Calculated properties

* RbCuMgS2 in Cmme: TM cell volume per atom 23.1 Å³/atom